Simulation summary

Compound & Case & Functional & Remark & Result \\
\hline
Mn at the Σ5 symmetric tilt grain boundary with [001] tilt axis and (210) GB plane in bcc Mo & solute concentration at the boundary of 1 atom/0.89 nm² & r2SCAN & only its sign was checked against measurements; the fracture surfaces are metastable & Rice-Wang strengthening energy per solute atom (positive = strengthening, negative = embrittling), solute in its most stable site on either fracture surface -0.93 eV; ΔW$_{sep}$ (solute at its lowest-energy fracture-surface site) -0.17 J/m2 \\
Si-decorated (21$\bar{3}$1) twin boundary in hcp Ru & solute concentration at the boundary of 1 atom/0.93 nm² & RPBE & only its sign in r2SCAN was checked against measurements & change in Griffith work of interfacial separation per solute atom (Rice-Wang, negative if embrittling), solute kept at the site where cleavage finds it -0.09 eV \\